Simulation summary

| compound | system | theory | remark | ²⁷Al nuclear quadrupole coupling constant (NQCC) [MHz] | EFG asymmetry parameter η | Voronoi spin population of the atom [electrons] | s contribution to the site's PAW-sphere spin magnetisation [electrons] | site-projected net spin of p character (PAW sphere) [electrons] | d-orbital spin population in the atom's PAW sphere [electrons] |
|---|---|---|---|---|---|---|---|---|---|
| corundum (Al2O3) | N interstitial, charge +2, spin 1/2, about C1 symmetry, nucleus: Al with 6 O at 1.84 to 2.03 Å, 2.6 Å from the atom with the most spin | HSE | a lower, rearranged state exists | 4.97 | 0.56 | 0.005 | 0.002 | 0.002 | 0.001 |